tetragonal V2PdCu (#123), shear strain of +1.5% between the [001] and [110] directions / DFT-HSE06 / calculated band gap: 0.0 eV
tetragonal Zr2PtPd3Si4 (#115) / DFT-PBEsol / lowest optical phonon at the zone centre (negative if imaginary): 71.23 cm⁻¹
orthorhombic AgH2OCl (#51), +1% equibiaxial strain in (001) / DD-r2SCANH / calculated smallest direct gap: 4.332 eV / median energy of the optical transitions: 11.92 eV
monoclinic TiSnSSe3 (#8) / DFT (LDA) / density of states within about 0.2 eV of the Fermi level: 0.328 states/eV per atom
tetragonal Sc2ZrTiCo4 (#123) / MACE-MPA-0 (machine-learned potential) / volume: 15 Å³/atom
Fe5Pb (P4/mmm) / MS1 / volume: 14 Å³/atom
CaPb2Te3 (Immm) / DFT-PBEsol / calculated band gap: 1.1 eV
hexagonal RhCu7 (#187) / PET-OMat-S (machine-learned potential) / lowest optical phonon at the zone centre (negative if imaginary): -72.76 cm⁻¹
trigonal CoAu2PdIn (#156) / DFT-PBEsol / net magnetic moment: 0.3 μB/atom
BaPt2Si (P63/mmc) / DFT (LDA) / density of states within about 0.2 eV of the Fermi level: 0.498 states/eV per atom
monoclinic C12H16CdN2S8 (#12) / HSE06+D3(BJ) (remark: doubtful) / hole mass (harmonic mean over directions): 2.713 m_e
rhombohedral Sc2S2Se (#166) / PET-OMat-S+D3(BJ) (machine-learned potential) / formation energy: -1.9 eV/atom
CuAu-ordered InGaSb2 / DFT (LDA) / energy relative to the R-3m structure: -130.4 meV/atom
orthorhombic Cs2MgPb (#63) / SOGGA (remark: doubtful: the gap is so narrow that the bands may be crossed or inverted) / calculated band gap: 0.1 eV
rhombohedral COSe (#160), P = 4 GPa / HSE06+D3 / volume: 18 Å³/atom
Ca5Pt4 (C2/m), +0.75% biaxial strain in the (001) plane / DFT-r2SCAN / volume: 24 Å³/atom
Ti5TaSb2 (P-4m2), -1% uniaxial strain along [001] / MACE-MPA-0 (machine-learned potential) / volume: 18 Å³/atom
hexagonal Fe6AlGe (#187), magnetic moments reversed on every other (0001) plane / WC / density of states within about 0.2 eV of the Fermi level: 1.317 states/eV per atom / largest spin moment on one atom: 1.498 μB
orthorhombic Ta2Se5 (#59), -3% equibiaxial strain in (001) / rVV10 / mean electron effective mass: 0.28 m_e
rhombohedral Ag2WBr6 (#148), +1.5% equibiaxial strain in (0001) / r2SCAN+rVV10 / strain normal to the (0001) plane: -1.052 %
SnSi4CGe4 (I-4m2), +2.25% shear strain between [110] and [001] / DFT-r2SCAN / density of states within about 0.2 eV of the Fermi level: 0.132 states/eV per atom / energy relative to the unstrained cell: 2.137 meV/atom / shear stress: 1.518 GPa
orthorhombic C6H18AlCl3N2 (#62), uniaxial strain ε = -1% along [100] / HSE06+D3 / longest distance from Al to its first shell of neighbours: 2.183 Å / mean transverse strain: 0.367 %
orthorhombic GaSBr (#38) / SevenNet-0+D3(BJ) (machine-learned potential) (remark: doubtful: it relaxed to a cell whose proportions differ from the given one's by over 8%) / lowest optical phonon at the zone centre (negative if imaginary): 69.15 cm⁻¹
rhombohedral K3Ag3SbAs (#160), P = 6 GPa / GW (G0W0@HSE06) / onset of strong absorption (10 per μm): 2.153 eV / reflectance at 589 nm: 34.55 % / refractive index at 589 nm: 3.806 / extinction coefficient at 589 nm: 0.405 / refractive index at 193 nm: 1.349 / extinction coefficient at 193 nm: 1.523